Computed values

Crystal; Space group; System; Functional; Remark; Result
As2 Cs1 Na5; Immm; -; r2SCAN; doubtful; directionally averaged hole effective mass (harmonic mean) 0.258 m₀
Cu4Al5; P-1; -; HSE06; -; calculated band gap 0.00 eV
Al3 Ga1 N2 P2; P3m1; +1.5% biaxial strain in the (11-20) plane; MACE-MPA-0 (machine-learned potential); -; volume per atom 15.8 Å^3/atom
Ti6NiAs2; P-62m; -; HISS; -; calculated band gap 0.00 eV
Mo1 Sb2 Ti6; P6̄2m; -; PBEsol; -; near-Fermi-level density of states (DOS, window half-width ≈ 0.2 eV) 0.966 states/eV per atom
O7 Pb1 Sn2 Zr1; P2₁/m; -; HSE06; -; calculated band gap 3.68 eV
Ta7 Ti1; P4/mmm; -; MACE-MPA-0 (machine-learned potential); -; volume per atom 18.1 Å^3/atom
Hg4Se3Te; R3m; -; r2SCAN+rVV10; doubtful: it includes the strain energy of another functional's geometry; heat of formation -0.19 eV/atom
AlB2-type WB2; P6/mmm; -; TM; -; "near-Fermi-level density of states (DOS, window half-width ≈ 0.2 eV) 0.450 states/eV per atom; average vF 7.530 10⁵ m/s"
Ga1 Pt2 Si1 Zn4; P6̄2m; -; r2SCAN; -; volume per atom 15.3 Å^3/atom
Cu1 I1 Ni2 O6; R3; -; HSE06; doubtful: the cells may be in different spin or electronic states, so their differences needn't come from the stated change; highest spin moment of any atom 1.694 μ_B
Ga2 Gd1 La1 Ni4; P6̄m2; at 12 GPa; HSE06; -; calculated band gap 0.00 eV
W2Ru5Ni; Amm2; -2% biaxial strain in the (001) plane; LDA; -; near-Fermi-level density of states (DOS, window half-width ≈ 0.2 eV) 0.665 states/eV per atom
Co3 Fe1 Y2; R3̄m; -; PBEsol+DMFT; -; "largest long-lived d-shell local moment in the paramagnetic state 1.639 μ_B; max. instantaneous d moment 2.263 μ_B"
Fe1 Ni2 Pt3; Cmmm; -; PBEsol; -; "longitudinal wave speed cL in a polycrystal 4.929 km s⁻¹; shear sound speed (polycrystalline) 2.598 km s⁻¹; Debye temperature (elastic) 367.1 K"
Ga2 Mn7 O6; C2/m; -; PBEsol; -; magnetic moment per atom 1.48 Bohr magnetons per atom
Al1 Au2 Ga1 Y1; P4/nmm; +1.6% biaxial strain in the (001) plane, other dimensions held; PBEsol; doubtful; strain-induced change in total energy 6.790 meV per atom
Zn7CuO8; P4/mmm; -; HSE06; -; highest spin moment of any atom 0.780 μ_B
As1 In3 S3; P2₁/m; -; PET-MAD-S 1.6 (machine-learned potential); -; volume per atom 23.1 Å^3/atom
Al1 Cu7; I4/mmm; -; PET-OMAD-S (machine-learned potential); -; volume per atom 11.7 Å^3/atom
Cd2HgSSe2; P-3m1; -; r2SCAN; doubtful: two programs disagree under PBEsol; imaginary part of the refractive index at 589 nm 0.592
Ti2 U1; Fd3̄m; -; r2SCAN; -; volume per atom 18.5 Å^3/atom
Cd2LaRh; Cmcm; +1% uniaxial strain along [010]; PBEsol; -; "near-Fermi-level density of states (DOS, window half-width ≈ 0.2 eV) 0.551 states/eV per atom; strain-induced change in total energy 0.691 meV per atom; uniaxial stress (tension positive) 1.105 GPa"
Ba1 Cu1 La1 S2 Se1; Cmcm; -; r2SCANh; -; calculated min. direct gap 2.296 eV